At the r²SCAN+U level, Sr$_{2}$YMoO$_{6}$ in C2/m shows a dE_g/dP of -7.1 meV/GPa, a computed band gap volume deformation potential of 1.04 eV, a computed logarithmic volume derivative of the minimum direct bandgap of 0.78 eV, a volume scaling exponent of the magnetic moment of 0.33 and a bulk modulus (K) of 146 GPa.
At the r²SCAN+rVV10 level, C$_{6}$H$_{7}$NO$_{3}$ in P2$_{1}$/m shows a dE_g/dP of -161 meV/GPa, a computed band gap volume deformation potential of 2.31 eV, a computed logarithmic volume derivative of the minimum direct bandgap of 2.04 eV and a bulk modulus (K) of 14.3 GPa.
According to r²SCAN+rVV10, C$_{5}$H$_{4}$N$_{2}$O$_{5}$Pb in P2$_{1}$/c has a dE_g/dP of -58.4 meV/GPa, a computed band gap volume deformation potential of 2.03 eV, a computed logarithmic volume derivative of the minimum direct bandgap of 1.76 eV and a bulk modulus (K) of 34.7 GPa.
At the r²SCAN+rVV10 level, Ba$_{4}$As$_{2}$Te in I4$_{1}$/amd shows a dE_g/dP of -54.9 meV/GPa, a computed band gap volume deformation potential of 1.14 eV, a computed logarithmic volume derivative of the minimum direct bandgap of 1.14 eV and a bulk modulus (K) of 20.8 GPa.
According to r²SCAN+rVV10, CuGa$_{2}$AsTe$_{2}$ in I$\bar{4}$m2 has a dE_g/dP of 84.2 meV/GPa, a computed band gap volume deformation potential of -5.30 eV, a computed logarithmic volume derivative of the minimum direct bandgap of -5.30 eV and a bulk modulus (K) of 62.9 GPa.
According to r²SCAN+U, Fe2F5·2H2O in C2/c has a dE_g/dP of -34.0 meV/GPa, a computed band gap volume deformation potential of 1.89 eV, a computed logarithmic volume derivative of the minimum direct bandgap of 1.90 eV, a volume scaling exponent of the magnetic moment of 0.02 and a bulk modulus (K) of 55.5 GPa.
According to DFT (r2SCAN), AgBi$_{2}$SbO$_{6}$ in R3 has a dE_g/dP of -7.5 meV/GPa, a computed band gap volume deformation potential of 0.47 eV, a computed logarithmic volume derivative of the minimum direct bandgap of -0.21 eV and a bulk modulus (K) of 62.8 GPa.
According to r²SCAN+rVV10, Al2GeTe in I-42d has a dE_g/dP of -27.6 meV/GPa, a computed band gap volume deformation potential of 1.58 eV, a computed logarithmic volume derivative of the minimum direct bandgap of 1.58 eV and a bulk modulus (K) of 57.4 GPa.
According to r²SCAN+rVV10, C$_{6}$H$_{6}$AgNO$_{4}$ in P2$_{1}$/c has a dE_g/dP of -37.1 meV/GPa, a computed band gap volume deformation potential of 0.80 eV, a computed logarithmic volume derivative of the minimum direct bandgap of 0.79 eV and a bulk modulus (K) of 21.6 GPa.
At the DFT (r2SCAN) level, Ba$_{2}$BiF$_{8}$ in Imm2 shows a dE_g/dP of -22.5 meV/GPa, a computed band gap volume deformation potential of 1.17 eV, a computed logarithmic volume derivative of the minimum direct bandgap of 0.21 eV, a volume scaling exponent of the magnetic moment of 0.06 and a bulk modulus (K) of 52.1 GPa.
According to DFT (r2SCAN), copper(II) chromate in C2/c has a dE_g/dP of 40.4 meV/GPa, a computed band gap volume deformation potential of -0.46 eV, a computed logarithmic volume derivative of the minimum direct bandgap of -0.40 eV, a volume scaling exponent of the magnetic moment of 0.03 and a bulk modulus (K) of 11.5 GPa.
At the r²SCAN+U+rVV10 level, Cs$_{3}$Ti$_{2}$Br$_{9}$ in Cmc2$_{1}$ shows a dE_g/dP of -65.8 meV/GPa, a computed band gap volume deformation potential of 1.02 eV, a computed logarithmic volume derivative of the minimum direct bandgap of 1.02 eV, a volume scaling exponent of the magnetic moment of 0.06 and a bulk modulus (K) of 15.5 GPa.